[r2SCAN] Ca3IrIn3Sn2 (P-62m): mean net atomic charge of Ca from Bader analysis = 1.36 e, mean net atomic charge of Ir from Bader analysis = -1.63 e, mean net atomic charge of In from Bader analysis = 0.05 e, mean net atomic charge of Sn from Bader analysis = -1.31 e
[r2SCAN+U] CaMnP2O7 (P21/c): mean net atomic charge of Ca from Bader analysis = 1.67 e, mean net atomic charge of Mn from Bader analysis = 1.62 e, mean net atomic charge of P from Bader analysis = 3.89 e, mean net atomic charge of O from Bader analysis = -1.58 e
[r2SCAN] PdPtZn2 (P4/mmm): mean net atomic charge of Pd from Bader analysis = -0.46 e, mean net atomic charge of Pt from Bader analysis = -0.69 e, mean net atomic charge of Zn from Bader analysis = 0.57 e
[r2SCAN] La5Au3Al17 (I4mm): mean net atomic charge of La from Bader analysis = 1.41 e, mean net atomic charge of Au from Bader analysis = -3.11 e, mean net atomic charge of Al from Bader analysis = 0.13 e
[r2SCAN] La2Co7 (P63/mmc): mean net atomic charge of La from Bader analysis = 1.26 e, mean net atomic charge of Co from Bader analysis = -0.36 e
[r2SCAN] Mn2RuIr (P4/mmm): mean net atomic charge of Mn from Bader analysis = 0.73 e, mean net atomic charge of Ru from Bader analysis = -0.39 e, mean net atomic charge of Ir from Bader analysis = -1.06 e
[r2SCAN] LaAgZnAl2 (I-4m2): mean net atomic charge of La from Bader analysis = 1.46 e, mean net atomic charge of Ag from Bader analysis = -1.43 e, mean net atomic charge of Zn from Bader analysis = -0.83 e, mean net atomic charge of Al from Bader analysis = 0.40 e
[r2SCAN] HfAs2 (I4/mcm): mean net atomic charge of Hf from Bader analysis = 1.78 e, mean net atomic charge of As from Bader analysis = -0.89 e
[r2SCAN] MgPt2Au (P4/mmm): mean net atomic charge of Mg from Bader analysis = 1.66 e, mean net atomic charge of Pt from Bader analysis = -0.61 e, mean net atomic charge of Au from Bader analysis = -0.43 e
[r2SCAN+U] MnSb2O6 (C2/m): mean net atomic charge of Mn from Bader analysis = 1.64 e, mean net atomic charge of Sb from Bader analysis = 3.02 e, mean net atomic charge of O from Bader analysis = -1.28 e
[r2SCAN] Ba3Au8Sn3 (C2/m): mean net atomic charge of Ba from Bader analysis = 1.36 e, mean net atomic charge of Au from Bader analysis = -0.68 e, mean net atomic charge of Sn from Bader analysis = 0.45 e
[r2SCAN+U] Ni6OF11 (Cm): mean net atomic charge of Ni from Bader analysis = 1.51 e, mean net atomic charge of O from Bader analysis = -0.78 e, mean net atomic charge of F from Bader analysis = -0.75 e